When the Ti-Ta-Mn-Ni compound TiTaMnNi in F-43m is calculated with r2SCAN+SOC, the electronic DOS in a window of about ±0.2 eV centered on the Fermi energy is 1.077 states/eV per atom and the ⟨v_F⟩ is 2.761 10⁵ m/s.
When the Hf-Pd-Zn compound HfPd6Zn in P4/mmm ((001)-plane biaxial strain: -0.75%) is calculated with WC, the electronic DOS in a window of about ±0.2 eV centered on the Fermi energy is 0.795 states/eV per atom.
When the W-Ir-Pt compound W2IrPt in P4/mmm is calculated with r²SCAN, the electronic DOS in a window of about ±0.2 eV centered on the Fermi energy is 0.459 states/eV per atom, the ⟨v_F⟩ is 5.854 10⁵ m/s, the Voigt–Reuss–Hill shear modulus is 192.2 GPa, the E_VRH is 485.7 GPa, the c11 is 498.9 GPa and the c12 is 314.6 GPa.
We ran r2SCAN+SOC on the Mg-Zr-Pt-Ag compound MgZrPtAg in F-43m and found that its electronic DOS in a window of about ±0.2 eV centered on the Fermi energy is 0.633 states/eV per atom and its ⟨v_F⟩ is 4.165 10⁵ m/s.
We ran HSE on Zr2NbCN in C2 and found that its electronic DOS in a window of about ±0.2 eV centered on the Fermi energy is 0.261 states/eV per atom.
We ran AM05 on the Mg-La-Zn-Al compound MgLa2Zn3Al4 in P-4m2 and found that its electronic DOS in a window of about ±0.2 eV centered on the Fermi energy is 0.299 states/eV per atom.
We ran r2SCAN+D3(BJ) on AgCu2SbTe4 in I-42m (+1.5% biaxial strain in (110), no Poisson relaxation) and found that its electronic DOS in a window of about ±0.2 eV centered on the Fermi energy is 0.180 states/eV per atom, its E_strain is 4.738 meV atom⁻¹ and its average in-plane stress (tensile positive) is 1.695 GPa.
We ran GGA-PBEsol on CuNb2S5O in P1 (uniaxial [010] strain of +4.5%) and found that its electronic DOS in a window of about ±0.2 eV centered on the Fermi energy is 0.320 states/eV per atom, its E_strain is 6.544 meV atom⁻¹ and its stress along the uniaxial loading direction (positive for tension) is 2.256 GPa.
We ran LDA on hcp aluminium (uniaxial [0001] strain of +1.6%, laterally clamped) and found that its electronic DOS in a window of about ±0.2 eV centered on the Fermi energy is 0.410 states/eV per atom, its ⟨v_F⟩ is 15.21 10⁵ m/s and its stress along the uniaxial loading direction (positive for tension) is 1.704 GPa.
We ran SOGGA on the Ti-Al compound TiAl4 in I4/m and found that its electronic DOS in a window of about ±0.2 eV centered on the Fermi energy is 0.652 states/eV per atom.
When the Hf-Ir compound Hf2Ir in I4/mcm is calculated with HSE, the electronic DOS in a window of about ±0.2 eV centered on the Fermi energy is 0.658 states/eV per atom.
When 2H-vanadium(IV) telluride is calculated with SCAN, the electronic DOS in a window of about ±0.2 eV centered on the Fermi energy is 0.263 states/eV per atom, the spin polarisation near the Fermi level is 78.39 % and the maximum spin magnetic moment on a single atom is 1.307 μB.
When the Ba-Cu-Sn compound BaCuSn in P-6m2 is calculated with OFR2, the electronic DOS in a window of about ±0.2 eV centered on the Fermi energy is 0.811 states/eV per atom and the ⟨v_F⟩ is 3.704 10⁵ m/s.
We ran r²SCAN on cubic perovskite lanthanum iron oxide and found that its electronic DOS in a window of about ±0.2 eV centered on the Fermi energy is 0.297 states/eV per atom, its spin polarisation near the Fermi level is -34.13 % and its maximum spin magnetic moment on a single atom is 3.614 μB. Experimentally, LaFeO3 (Pnma) has an ordered moment of 4.6 μB (for Fe).
We ran GGA-PBEsol on the Sc-Ag-Pb compound ScAgPb in F-43m and found that its electronic DOS in a window of about ±0.2 eV centered on the Fermi energy is 0.165 states/eV per atom, its ⟨v_F⟩ is 3.611 10⁵ m/s, its Voigt–Reuss–Hill shear modulus is 32.12 GPa, its E_VRH is 84.60 GPa, its c11 is 105.3 GPa and its c12 is 63.00 GPa.
We ran HSE on Ca2ScWS3O3 in P1 (remark: doubtful: a missing or small moment may come from starting with too little spin, or none) and found that its electronic DOS in a window of about ±0.2 eV centered on the Fermi energy is 0.234 states/eV per atom.
We ran GGA-PBEsol on the Nb-Cu compound NbCu2 in I4/mmm (same cell size and shape as NbNi2) and found that its electronic DOS in a window of about ±0.2 eV centered on the Fermi energy is 0.686 states/eV per atom and its ⟨v_F⟩ is 3.648 10⁵ m/s.
When ScZrCoZn in P4mm is calculated with mBEEF, the electronic DOS in a window of about ±0.2 eV centered on the Fermi energy is 0.697 states/eV per atom, the ⟨v_F⟩ is 2.914 10⁵ m/s, the spin polarisation near the Fermi level is -0.62 % and the maximum spin magnetic moment on a single atom is 1.512 μB.
When Cu4SiP in R-3m is calculated with optB88-vdW, the electronic DOS in a window of about ±0.2 eV centered on the Fermi energy is 0.394 states/eV per atom.
We ran LDA on the Ta-Ag-Cu compound TaAgCu4 in F-43m and found that its electronic DOS in a window of about ±0.2 eV centered on the Fermi energy is 0.271 states/eV per atom.
When the Ni-Al compound Ni2Al3 in I4/mmm is calculated with AM05+SOC, the electronic DOS in a window of about ±0.2 eV centered on the Fermi energy is 0.264 states/eV per atom.
We ran GGA-PBEsol on Nb3Te in Pm-3n and found that its electronic DOS in a window of about ±0.2 eV centered on the Fermi energy is 0.559 states/eV per atom, its Voigt–Reuss–Hill shear modulus is 96.32 GPa, its E_VRH is 246.4 GPa, its c11 is 335.1 GPa, its c12 is 111.4 GPa and its c44 is 87.17 GPa.
We ran r²SCAN on V3Al in P4/mmm (-0.8% biaxial strain in the (100) plane) and found that its electronic DOS in a window of about ±0.2 eV centered on the Fermi energy is 0.708 states/eV per atom, its ⟨v_F⟩ is 2.879 10⁵ m/s, its E_strain is 1.562 meV atom⁻¹ and its average in-plane stress (tensile positive) is -2.238 GPa.
When yttrium boride (Y2B) in R-3m is calculated with mBEEF, the electronic DOS in a window of about ±0.2 eV centered on the Fermi energy is 1.197 states/eV per atom and the ⟨v_F⟩ is 1.886 10⁵ m/s.
We ran WC on Sc3TiAu4 in P4/mmm (on the lattice of Sc3TiIr4) and found that its electronic DOS in a window of about ±0.2 eV centered on the Fermi energy is 0.897 states/eV per atom.
We ran LDA on the Ca-Cu-Tl compound CaCu4Tl in F-43m and found that its electronic DOS in a window of about ±0.2 eV centered on the Fermi energy is 0.481 states/eV per atom.
We ran AM05 on the Ba-Zn-Ga compound BaZnGa in P63/mmc and found that its electronic DOS in a window of about ±0.2 eV centered on the Fermi energy is 0.866 states/eV per atom.
We ran GGA-PBEsol on Ti3Mo3Ge2Si in P-62m and found that its electronic DOS in a window of about ±0.2 eV centered on the Fermi energy is 0.827 states/eV per atom, its Voigt–Reuss–Hill shear modulus is 80.49 GPa, its E_VRH is 211.3 GPa, its c11 is 305.7 GPa, its c12 is 155.3 GPa and its c13 is 127.1 GPa.
We ran HSE on scandium magnesium silicide (Sc2MgSi2) in P4/mbm (same cell size and shape as Sc2AlSi2) (remark: doubtful) and found that its electronic DOS in a window of about ±0.2 eV centered on the Fermi energy is 0.296 states/eV per atom.
We ran r2SCAN+SOC on Ti2CCl2 MXene and found that its electronic DOS in a window of about ±0.2 eV centered on the Fermi energy is 0.317 states/eV per atom.
When VIr2Rh in P4/mmm (+2% biaxial strain in the (110) plane, other dimensions held) is calculated with HSE, the electronic DOS in a window of about ±0.2 eV centered on the Fermi energy is 0.361 states/eV per atom, the ⟨v_F⟩ is 6.306 10⁵ m/s, the E_strain is 26.91 meV atom⁻¹ and the average in-plane stress (tensile positive) is 15.15 GPa.
When calcium iron oxide (Ca2FeO3) in Immm (same cell size and shape as Sr2FeO3) is calculated with optB86b-vdW, the electronic DOS in a window of about ±0.2 eV centered on the Fermi energy is 0.468 states/eV per atom, the spin polarisation near the Fermi level is -77.69 % and the maximum spin magnetic moment on a single atom is 2.409 μB.